{"formula": "Ir₃Si₄Zr₂", "sg": "Cmce", "xc": "r2SCAN", "Drude plasma energy ħΩ_p [eV]": 2.90, "rms electron group velocity at EF [×10⁵ m/s]": 4.27, "figure of merit ρ0λ [×10⁻¹⁶ Ω m²]": 29.3, "lowest free-carrier plasma energy [eV]": 2.31, "ħω_p (max) [eV]": 3.69, "resistivity–mean free path product along the best axis [×10⁻¹⁶ Ω m²]": 20.2}